DFT results

ωB97M-V//r2SCAN+rVV10 gives bis(tert-butylimido)bis(dimethylamido)molybdenum adsorbed on a full inhibitor layer of butylphosphonic acid (bound by BuPO3H2 + OH* → PC4H10O3* + H2O; 3.4 per nm²), less one molecule per cell, on non-crystalline SiO2 with 4.1 surface OH groups per square nanometer (surface cell area 1.45 nm²) (remark: not checked against measurements; one patch of a glass that a learned potential made; the slab has a lower form) a molecular adsorption energy (negative if bound) of -1.21 eV.

r2SCAN+rVV10 gives tetrakis(ethylmethylamido)hafnium adsorbed on bare amorphous HfO2 (1.19 nm² cell) (remark: crowded by its periodic images; one patch of a glass that a learned potential made; the adsorbed molecule has a nearly broken bond) a molecular adsorption energy (negative if bound) of -3.70 eV.